Computed values

breakdown of Al(CH3)Br already adsorbed on molybdenum (110) into AlBr* and CH3* by rev-vdW-DF2 (remark: this method puts whole depositions too far uphill; a bond is so stretched that an adsorbate may be little more than its pieces) => energy change of the surface reaction, each species adsorbed on its own 0.12 eV
reaction Ru(PhEt)(chd)* + O* → Ru(cyclo[C(CHCH3)CHCHCHCHCH])(chd)* + OH* on Ru(10-11), PhEt: ethylbenzene, chd: 1,3-cyclohexadiene by r2SCAN+rVV10//rev-vdW-DF2 (remark: this method puts whole depositions too far uphill) => energy change of the surface reaction, each species adsorbed on its own -3.23 eV
elementary step CH3CHC(O)CHCHCHC* + * → CH3CHC(O)CCHCHC* + H* on Ir(111) by r2SCAN+rVV10//rev-vdW-DF2 (remark: not checked against measurements) => energy change of the surface reaction, each species adsorbed on its own 0.23 eV
reaction AlCpI2* → AlCpI* + I* on Al-terminated θ-CuAl2(001) by rev-vdW-DF2 (remark: this method puts whole depositions too far uphill; an adsorbate has partly split) => energy change of the surface reaction, each species adsorbed on its own 0.13 eV
Si0.5Ge0.5(100)-(2×1), with one Cl on each dimer atom, etch step (*Ge)(*Si)SiCl2 + Cl2(g) → (*Si)SiCl3 + *GeCl (Cl2 breaking the Si-Ge back bond; once the site has reacted with 1 Cl2), 1.22 nm² cell by RPBE//r2SCAN+rVV10 (remark: not checked against measurements; includes the strain of a crowded layer; one random arrangement of the alloy; other bonds change too) => product energy relative to the isolated reactants, at the most favourable site found -0.89 eV
dissociation of adsorbed CH2CO into adsorbed CH2C and an adsorbed O atom on Si-terminated IrSi(011) (axes b < a < c) by r2SCAN+rVV10//rev-vdW-DF2 (remark: not checked against measurements) => energy change of the surface reaction, each species adsorbed on its own 1.06 eV
a-SiO2 with an OH site density of 4.1 sites/nm², reaction O-[C4H12NSi]* + RuCp2 → O-Ru(C5H5)* + [C4H12NSi]C5H5 (RuCp2 = bis(cyclopentadienyl)ruthenium) at a full inhibitor layer of bis(dimethylamino)dimethylsilane (bound by SiMe2(NMe2)2 + H* → SiC4H12N* + C2H7N; 2.1 per nm²), surface cell area 1.45 nm² by ωB97M-V//r2SCAN+rVV10 (remark: not checked against measurements; one patch of a glass that a learned potential made; the slab has a lower form) => energy of the adsorbed products relative to the separated reactants 3.08 eV, reaction energy between isolated reactants and isolated products 3.74 eV
the reaction CH3CHNC(CH3)NC(CH2)CH3* → CH3C(CH2)NC(CH3)NCCH3* + H* on Ni-terminated δ-Ni2Si(100) (axes b < a < c) by RPBE//rev-vdW-DF2 (remark: not checked against measurements) => energy change of the surface reaction, each species adsorbed on its own 0.37 eV
a-Al2O3 with an OH site density of 7.2 sites/nm², reaction O-[C4H12NSi]* + WCl5 → O-WCl4* + [C4H12NSi]Cl at a full inhibitor layer of bis(dimethylamino)dimethylsilane (bound by SiMe2(NMe2)2 + H* → SiC4H12N* + C2H7N; 1.8 per nm²), less one molecule per cell,, surface cell area 1.11 nm² by optB88-vdW//r2SCAN+rVV10 (remark: not checked against measurements; one patch of a glass that a learned potential made; other bonds change too; the slab has a lower form) => energy of the adsorbed products relative to the separated reactants -1.31 eV, reaction energy between isolated reactants and isolated products -0.71 eV
reaction of adsorbed Al(C2H5)3 with adsorbed Ti(CH3)Cl3 to give adsorbed Al(C2H5)3Cl and adsorbed Ti(CH3)Cl2 on Al-terminated γ-TiAl(110) by RPBE//rev-vdW-DF2 (remark: this method puts whole depositions too far uphill; may include the slab's own magnetism) => energy change of the surface reaction, each species adsorbed on its own 0.00 eV
the reaction SiHOC(CH3)(CHC(CH3)(O))* → acac* + SiH* on Ru/Si-terminated CsCl-type RuSi(110), acac: acetylacetonate by optB88-vdW//rev-vdW-DF2 (remark: not checked against measurements) => energy change of the surface reaction, each species adsorbed on its own 0.64 eV
elementary step CH3CHO* + * → CH3CO* + H* on Rh(111) by RPBE//rev-vdW-DF2 (remark: not checked against measurements) => energy change of the surface reaction, each species adsorbed on its own -0.76 eV
amorphous Si3N4 with 4.3 NH2 and 4.3 NH per nm², reaction N-H* + MoCl5 → N-MoCl4* + HCl at a full inhibitor layer of acetic acid (bound by AcOH + NH2* → C2H3O2* + NH3; 4.3 per nm²), less one molecule per cell,, 1.16 nm² cell by optB88-vdW//r2SCAN+rVV10 (remark: not checked against measurements; its edge-sharing tetrahedra may be unusually reactive; one patch of a glass that a learned potential made; the slab has a lower form) => reaction energy between isolated reactants and isolated products -0.66 eV
otherwise H-passivated 4H-SiC(0001) surface with bilayer-high steps, reaction CH3* + H* → CH2* + H2(g) (elimination from an adsorbed fragment; the group's H leaves with the other site's H) at an atom of a step's edge and the lower terrace's nearest (C-CH3 and Si-H), 2.62 nm² supercell by RPBE//r2SCAN+rVV10 (remark: not checked against measurements) => reaction energy to the separated products 1.63 eV, reaction energy ΔE before by-product desorption, products adsorbed 1.65 eV, energy of desorption of the gaseous product -0.02 eV
decomposition of chemisorbed or physisorbed SiFI to surface-bound SiI and F on Ni/Si-terminated NiSi(111) by r2SCAN+rVV10//rev-vdW-DF2 (remark: not checked against measurements; the surface itself rearranges; an adsorbate has partly split) => energy change of the surface reaction, each species adsorbed on its own -0.77 eV
clean (111) surface of platinum, reaction HfCp2Me2 → Hf(C5H5)2Me* + Me* (HfCp2Me2 = bis(cyclopentadienyl)dimethylhafnium), surface cell area 1.07 nm² by r2SCAN+rVV10 (remark: not checked against measurements; its electronic state is in doubt) => energy of the adsorbed products relative to the separated reactants -3.29 eV